Compound	Symmetry	Case	Method	Remark	Result
CdZnSi2P4	I-4	-	r2SCAN	-	minimum silicon–phosphorus bond distance d_min 2.25 Å; minimum zinc–phosphorus bond distance d_min 2.40 Å; minimum cadmium–phosphorus bond distance d_min 2.53 Å
Al6RhLa(001) surface	P4/mmm	outermost layer La, subsurface Al	r2SCAN	-	work function φ 2.58 eV
Pb2SO4F2	C2/c	Tl replacing Pb, in the growth environment that most promotes this defect	r²SCAN with HSE06 band edges	-	formation energy for E_F in the middle of the band gap -0.76 eV
In3Au2AgY3(0001) surface	P-62m	outermost layer Y3Ag, subsurface Au2In3	r2SCAN	-	work function φ 3.26 eV
BaH2TeO2F4(010) surface	Pmn2_1	outermost layer 2 O, subsurface 2 H, from the bulk band edges	HSE06	-	CBM depth below vacuum 1.41 eV
Mg2AsN3	Cmc21	(010) surface, ending in N over Mg2As, from the bulk band edges	HSE06	-	CBM depth below vacuum 1.75 eV
GaCuSeS	I2_12_12_1	Mg replacing Cu	HSE06	-	(+/0) thermodynamic transition level above the valence band edge 1.72 eV; donor ionization energy (+/0) 0.02 eV
ThCr2Si2-type Co2ScSi2(001) surface	-	outermost layer a half-occupied layer of Sc, subsurface Si	r2SCAN	-	outward displacement of the outermost Sc atoms relative to the slab centre -0.47 Å
Co0.5Mo1.5B	I4/mcm	random solid solution	r2SCAN	-	formation energy per atom -0.20 eV per atom
In5Bi3S12	C2/m	N replacing S, lattice site 4i, frac. coords [0.19, 0, 0.35]	r²SCAN with HSE06 band edges	-	spectral width of the emission at T = 300 K (e⁻ capture, initial q = 0) 0.49 eV
Zr4Al3C6	P63/mmc	neutral Zr vacancy, site 4e at 0 0 0.12, Zr-rich	r2SCAN	-	formation enthalpy 6.38 eV
HgCuAgGeS4	I-4	N replacing S	r²SCAN with HSE06 band edges	-	no. of unpaired e⁻ (charge +2) 1; no. of unpaired e⁻ (charge +1) 0.00; no. of unpaired e⁻ (charge -1) 0.00
ordered AlAs0.5P0.5(110) surface	I-42d	outermost layer Al2AsP, subsurface Al2AsP, from the bulk band edges	HSE06	-	CBM depth below vacuum 3.83 eV
Zn2MgTe3	Cc	Mg vacancy defect	r²SCAN+rVV10 with HSE06 band edges	further charges may be stable	(-/2-) thermodynamic transition level above the valence band edge 1.01 eV; (-/2-) thermodynamic transition level below the conduction band edge 1.58 eV
ordered Hf0.5Zr0.5O2	Pc	Ga–Ta defect pair (Ga_Hf–Ta_Hf), alloy with ordered site occupancy	PBE0	the host may rearrange around Ga_Hf–Ta_Hf(+2)	(2+/+) thermodynamic transition level above the valence band edge 0.78 eV
IrSbAs	P2_1/c	Sn replacing As	r²SCAN with HSE06 band edges	-	acceptor ionization energy (0/-) 0.01 eV; (0/-) thermodynamic transition level below the conduction band edge 1.27 eV